At the PBEsol level, trigonal AlB₂As₃ [P3m1] shows an elastic stiffness constant C44 of 58.25 GPa, a Poisson's ratio ν_H in the Hill approximation of 0.220, a hardness (Vickers, empirical estimate) of 10.67 GPa, a longitudinal acoustic velocity (polycrystalline average) of 6.554 km/s, a polycrystalline transverse sound velocity of 3.927 km/s and a Debye temperature Θ_D from the average sound velocity of 508.0 K. According to SevenNet-0 (machine-learned potential), tetragonal SnTaBa₂O₆ [P4/mmm] has an elastic stiffness constant C44 of 59.84 GPa.